B3LYP-D4/C-PCM predicts that the second transition state in the aqueous oxidation of the Ge-H bond of GeH(SiH3)F-H (a cluster model of SiGe) by HO2⁻ (3 further explicit waters, etchant at 1 mol/L, multistep oxidation; at this point: H-O forms, Ge-H breaks, O-O breaks and H transfer) has a Ge-H distance (bond to the leaving group) of 1.702 Å and a magnitude of the imaginary frequency of 826 cm-1. HSE06 on r2SCAN geometries gives an O atom (bonded to 1 In and 2 Ga; 3.20 Å from the defect) at interstitial H (charge +1; as a hydroxyl; nearest metals Ga at 2.3 Å, Ga at 2.5 Å, Ga at 2.6 Å, In at 2.7 Å and In at 3.5 Å) in amorphous phase of In-Ga-Zn-O with 2:2:1 cation stoichiometry (remark: such values missed their lab check; a learned potential made the glass; includes a lasting rearrangement of the glass) a quadrupole coupling C_Q of ¹⁷O of 5.60 MHz.